VASP (vdW-DF2) gives GeH3(CN) as modeled a molar volume V_m of 52.1 cm³/mol and a density ρ of 1.95 g/cc.